Calculated properties

compound  symmetry  method  result
Ag1 Au1 Ga2 Sc4  R-3m  r²SCAN  unscreened Drude plasma frequency ħω_p 3.53 eV; lowest-energy plasmon 13.08 eV; solar absorptance of an opaque sample 50 %; luminous transmittance T_lum for a 10 nm thin film 31 %; bandwidth of hyperbolic dispersion 0.00 eV; interband ε2 averaged over 800–2500 nm 22
ZrTiPd4  Cmcm  r²SCAN  unscreened Drude plasma frequency ħω_p 2.67 eV; lowest principal unscreened plasma frequency 2.31 eV; lowest-energy plasmon 10.62 eV; solar absorptance of an opaque sample 46 %; luminous transmittance T_lum for a 10 nm thin film 21 %; bandwidth of hyperbolic dispersion 0.00 eV